* amorphous SiO2 with 4.1 OH per nm², O atom (in a molecule with no bond to the surface; bonded to C and Hf; accepting an H bond from O) of intact adsorbed Hf(MeCp)2Me(OMe), coverage 0.69 per nm²: HSE06 ΔSCF on r2SCAN+rVV10 geometries (remark: its lab check passed, but had no case like this; one small patch, and a learned potential made the glass; the surface is metastable, as it has a lower form) O 1s BE (vs. E_vac of the adsorbate-free surface, one-point calibration to experiment) 537.01 eV, O 1s chemical shift referenced to the substrate's own O 1s line -1.16 eV